First-principles data

According to optPBE-vdW, I3Pu (space group Cmcm, #63) (remark: doubtful) has a near-Fermi-level density of states (DOS, window half-width ≈ 0.2 eV) of 1.742 states/eV per atom and a spin polarisation near the Fermi level of 100 %. At the PET-OMAD-S (machine-learned potential) level, phosphorus replacing silicon in cubic inverse perovskite Ca3OSi (1 in 7) shows a substitutional energy of -0.9 eV. At the LDA level, germanium replacing carbon (site 3 of 3) in C3Si4Sn3 (space group P1, #1) (1 in 9) shows a near-Fermi-level density of states (DOS, window half-width ≈ 0.4 eV) of 0.161 states/eV per atom. According to PBEsol, a neutral magnesium-on-lanthanum antisite defect (13-fold site) in La5Mg4Sr (space group P4/mmm, #123) (40-atom cell, from the pure elements) (remark: doubtful) has a defect formation enthalpy ΔHf of 0.0 eV. According to PBEsol, BrCsF2Sn (space group Cm, #8) has a lattice parameter a of 7.022 Å, a unit-cell parameter b of 7.132 Å and a unit-cell parameter c of 6.022 Å. According to PBEsol, a neutral molybdenum monovacancy (next to 6 Mo and 2 W) in Mo8W (space group I4/mmm, #139) (27-atom cell) (remark: doubtful) has a near-Fermi-level density of states (DOS, window half-width ≈ 0.4 eV) of 0.680 states/eV per atom. At the WC level, a (11-20)-oriented slab of F2TlV (about 10 Å thick (on the ordered crystal's own axes), with In for the outermost Tl) shows a near-Fermi-level density of states (DOS, window half-width ≈ 0.2 eV) of 0.372 states/eV per atom, a spin polarisation near the Fermi level of 49.35 % and a largest local spin magnetic moment μ_spin of 2.936 μB. At the r2SCAN+D3(BJ)-ATM level, a neutral chlorine monovacancy (2-fold site) in Cl4Os (space group Cmmm, #65) (30-atom cell) shows a total spin moment ms of the cell of 1 μB and a largest local spin magnetic moment μ_spin of 1.746 μB. According to PBEsol, tungsten replacing molybdenum in CuMoNb2 (space group P4/mmm, #123) (1 in 8) has a substitutional energy of 0.2 eV. At the r2SCAN level, a neutral tin-on-gold antisite defect (4-fold site) in Au3Ba2SnZn4 (space group C222, #21) (30-atom cell) shows an average displacement of first-nearest-neighbor atoms away from the defect site of 0.099 Å and a largest displacement of a host atom of 0.110 Å. At the PET-MAD-S 1.6 (machine-learned potential) level, Au5Ga2Sn2 (space group P-1) shows a G_Hill of 20.21 GPa, an isotropic Young's modulus in the Voigt–Reuss–Hill (VRH) scheme of 55.98 GPa, a Poisson's ratio (Voigt–Reuss–Hill average) of 0.385, a longitudinal acoustic velocity (polycrystalline average) of 2.955 km/s, a transverse elastic wave velocity in the polycrystal of 1.278 km/s and an elastic-constant Debye temperature TD of 157.6 K. At the HISS level, a neutral copper-on-platinum antisite defect (site 3 of 3) in Cu7Pt5 (space group C2/m, #12) (36-atom cell) shows a near-Fermi-level density of states (DOS, window half-width ≈ 0.4 eV) of 0.291 states/eV per atom. At the PBEsol level, the BiCeOS2 (100) surface (space group P4/nmm, #129) (8.0 Å film) shows a γ_surf of 0.6 J m-2. At the HSE06 level, a neutral cadmium monovacancy in CdPb2Se2Te (space group P-3m1, #164) (24-atom cell, from the pure elements) (remark: doubtful: it includes the strain energy of another functional's geometry) shows a defect formation enthalpy ΔHf of 2.3 eV. At the HSE06 level, the CdHg2Te3 (010) surface (space group Cc, #9) (20.7 Å film) shows a calculated Eg (direct) of 0.923 eV. At the r2SCAN+D3(BJ) level, S3Se4TeTi2Zr2 (space group Pm, #6) shows an average distance between S and its 3 nearest neighbours of 2.501 Å and an average distance between Te and its 3 nearest neighbours of 2.821 Å.